DFT results

r2SCAN+rVV10 on rev-vdW-DF2 geometries run on bare (111)-oriented copper surface, ordered monolayer of the alcohol C4H10O (R-OH → RO* + ½ H2, R = butyl) (remark: not checked against measurements; a small difference, which magnifies errors) finished: reaction energy per added molecule (on going from 3.64 to 4.55 per nm², negative if favourable) = -0.5 eV, reaction energy per added molecule (on going from 4.55 to 5.21 per nm², negative if favourable) = -0.2 eV